Simulation summary

According to PBEsol, Al2YLaS6 (space group R32, No. 155) ((0001) plane strained biaxially by -1.2%) has a unit cell dimension a of 6.594 Å, a c lattice constant of 15.32 Å, a theoretical density of 4.095 g/cc, a mean nearest-neighbour distance of 2.433 Å, a shortest Y–neighbor distance in the first coordination shell of 2.661 Å and a longest Y bond length in the first coordination shell of 2.661 Å. According to rev-vdW-DF2, Si3C2 (space group R3m, No. 160) ((0001) plane strained biaxially by -3%) has a unit cell dimension a of 3.034 Å, a c lattice constant of 43.13 Å, a theoretical density of 3.138 g/cc, a mean nearest-neighbour distance of 1.915 Å, a shortest C–neighbor distance in the first coordination shell of 1.612 Å and a longest C bond length in the first coordination shell of 1.897 Å. At the PBEsol level, AlGa5In2P8 (space group P3m1, No. 156) (+1% [1-100] uniaxial strain) shows a unit cell dimension a of 3.936 Å, a c lattice constant of 25.83 Å, a theoretical density of 4.114 g/cc, a mean nearest-neighbour distance of 2.388 Å, a shortest P–neighbor distance in the first coordination shell of 2.351 Å and a longest P bond length in the first coordination shell of 2.541 Å. According to LDA, SnRu2SrO6 (space group P4/mmm, No. 123) (under 8 GPa pressure) has a unit cell dimension a of 3.834 Å, a c lattice constant of 7.624 Å, a theoretical density of 7.476 g/cc, a mean nearest-neighbour distance of 2.066 Å and an average distance from the Sr site to its 12 nearest neighbors of 2.723 Å. According to PBEsol, Sc5In2N7 (space group C2/m) (-1.6% biaxial strain in the (010) plane) has a unit cell dimension a of 13.72 Å, a unit-cell parameter b of 3.235 Å, a c lattice constant of 7.664 Å, a theoretical density of 5.813 g/cc, a mean nearest-neighbour distance of 2.204 Å and a shortest Sc–neighbor distance in the first coordination shell of 2.190 Å. According to PBE, In4AgNi (space group I422, No. 97) has a unit cell dimension a of 6.791 Å, a c lattice constant of 5.475 Å, a theoretical density of 8.231 g/cc, a mean nearest-neighbour distance of 2.842 Å, a shortest In–neighbor distance in the first coordination shell of 2.894 Å and a longest In bond length in the first coordination shell of 3.606 Å. According to r²SCAN, Rb12IClBr10 (space group C2/m, No. 12) (under 1.5 GPa pressure) has a unit cell dimension a of 18.09 Å, a unit-cell parameter b of 8.085 Å, a c lattice constant of 11.42 Å, a theoretical density of 4.165 g/cc, a mean nearest-neighbour distance of 3.454 Å and a shortest I–neighbor distance in the first coordination shell of 3.571 Å. At the PBEsol level, Au3Pd2Ir (space group C2/m, No. 12) ((100) plane strained biaxially by -2.4%) shows a unit cell dimension a of 9.560 Å, a unit-cell parameter b of 2.728 Å, a c lattice constant of 7.831 Å, a theoretical density of 17.71 g/cc, a mean nearest-neighbour distance of 2.728 Å and a shortest Au–neighbor distance in the first coordination shell of 2.728 Å. At the r²SCAN level, Cd3Pb3S2Se4 (space group P4mm, No. 99) ((110) plane strained biaxially by +0.8%) shows a unit cell dimension a of 4.216 Å, a c lattice constant of 17.53 Å, a theoretical density of 7.134 g/cc, a mean nearest-neighbour distance of 2.788 Å, a shortest Pb–neighbor distance in the first coordination shell of 2.812 Å and an ε⊥ (normal to the (110) plane) of -0.208 %. In experiments on BaCl2 (P-62m), a = 8.113, c = 4.675 Å (hexagonal). In experiments on BaCl2 (Pnma), the density is 3.9 g/cm³ (298 K). At the PBEsol level, BaCl2 (space group P-62m) shows a unit cell dimension a of 7.978 Å, a c lattice constant of 4.582 Å, a theoretical density of 4.107 g/cc and a mean nearest-neighbour distance of 3.108 Å. At the PBEsol level, PdCo (space group R-3m, No. 166) shows a unit cell dimension a of 2.637 Å, a c lattice constant of 12.68 Å, a theoretical density of 10.78 g/cc, a mean nearest-neighbour distance of 2.605 Å, a shortest Pd–neighbor distance in the first coordination shell of 2.605 Å and a longest Pd bond length in the first coordination shell of 2.637 Å. At the PBEsol level, Bi7Pt4Sb (space group R3, No. 146) shows a unit cell dimension a of 9.387 Å, a c lattice constant of 11.74 Å, a theoretical density of 13.15 g/cc and a mean nearest-neighbour distance of 2.739 Å. According to PBE, AuP2Cl (space group Cmcm, No. 63) (under 1.5 GPa pressure) has a unit cell dimension a of 4.010 Å, a unit-cell parameter b of 12.73 Å, a c lattice constant of 6.530 Å, a theoretical density of 5.867 g/cc, a mean nearest-neighbour distance of 2.452 Å and an average distance from the P site to its 3 nearest neighbors of 2.335 Å. According to PBE+U, Cs4MnSn2O7 (space group P-1) has a unit cell dimension a of 7.022 Å, a unit-cell parameter b of 7.871 Å and a c lattice constant of 7.946 Å. At the PBE level, Mo5W2N7 (space group P-6m2, No. 187) ((0001) plane strained biaxially by -2.25%) shows a unit cell dimension a of 2.810 Å, a c lattice constant of 20.37 Å, a theoretical density of 11.27 g/cc, a mean nearest-neighbour distance of 2.166 Å, a shortest Mo–neighbor distance in the first coordination shell of 2.168 Å and a longest Mo bond length in the first coordination shell of 2.223 Å. According to PBE, AlGa2N3 (space group P3m1, No. 156) (under 3 GPa pressure) has a unit cell dimension a of 3.171 Å, a c lattice constant of 15.44 Å, a theoretical density of 5.150 g/cc, a mean nearest-neighbour distance of 1.926 Å, a shortest Ga–neighbor distance in the first coordination shell of 1.943 Å and a longest Ga bond length in the first coordination shell of 1.974 Å. At the PBE+U level, MnMg3Ge2O8 (space group P21/c, No. 14) shows a unit cell dimension a of 5.021 Å, a unit-cell parameter b of 10.50 Å, a c lattice constant of 7.930 Å and a β (conventional cell) of 129.0 °. In experiments on unstrained FeCl2 (CdCl2 type, R-3m), the density is 3.16 g/cm³ (artificial material). At the rev-vdW-DF2 level, FeCl2 (space group C2/m, No. 12) ((001) plane strained biaxially by -3%) (remark: not the ground state) shows a unit cell dimension a of 6.027 Å, a unit-cell parameter b of 3.341 Å, a c lattice constant of 6.214 Å, a theoretical density of 3.551 g/cc, a mean nearest-neighbour distance of 2.430 Å and a shortest Cl–neighbor distance in the first coordination shell of 2.430 Å. At the PBE+U level, CrPtBa3O6 (space group C2/c, No. 15) shows a unit cell dimension a of 9.810 Å, a unit-cell parameter b of 10.27 Å, a c lattice constant of 7.078 Å and a β (conventional cell) of 93.10 °. As measured, ZnGaInO4 (amorphous) has a density of 5.9 g/cm³ (film, X-ray reflectivity). At the PBEsol level, ZnGaInO4 (space group R3m, No. 160) (-4.5% [0001] uniaxial strain) shows a unit cell dimension a of 3.371 Å, a c lattice constant of 24.64 Å, a theoretical density of 6.447 g/cc, a mean nearest-neighbour distance of 1.962 Å, a shortest O–neighbor distance in the first coordination shell of 1.896 Å and a longest O bond length in the first coordination shell of 2.197 Å. At the PBEsol level, TiCuRbN2 (space group P-4m2, No. 115) ((110) plane strained biaxially by -1.6%) shows a unit cell dimension a of 3.548 Å, a c lattice constant of 6.329 Å, a theoretical density of 4.688 g/cc, a mean nearest-neighbour distance of 2.173 Å, a shortest Ti–neighbor distance in the first coordination shell of 2.004 Å and a longest Ti bond length in the first coordination shell of 2.004 Å. According to PBE, Li5Sb (space group R32, No. 155) ((0001) plane strained biaxially by +1.6%) has a unit cell dimension a of 5.198 Å, a c lattice constant of 14.53 Å, a theoretical density of 2.293 g/cc, a mean nearest-neighbour distance of 2.891 Å, a shortest Li–neighbor distance in the first coordination shell of 2.879 Å and a longest Li bond length in the first coordination shell of 3.181 Å. At the r²SCAN level, TiTaVSi6 (space group P2) (+1% uniaxial strain along [010]) shows a unit cell dimension a of 4.655 Å, a unit-cell parameter b of 6.544 Å, a c lattice constant of 4.681 Å, a theoretical density of 6.009 g/cc, a mean nearest-neighbour distance of 2.532 Å and a shortest Ta–neighbor distance in the first coordination shell of 2.603 Å. Experimentally, unstrained Sr2NiTeO6 (monoclinic distorted perovskite, C2/m) has a density of 6.15 g/cm³ (X-ray density, X-ray diffraction). According to r²SCAN, Sr2NiTeO6 (space group I4/m) (+1% uniaxial strain along [001]) (remark: not the ground state) has a unit cell dimension a of 5.532 Å, a c lattice constant of 8.113 Å, a theoretical density of 6.119 g/cc, a mean nearest-neighbour distance of 2.072 Å, a shortest Sr–neighbor distance in the first coordination shell of 2.593 Å and a longest Sr bond length in the first coordination shell of 2.768 Å.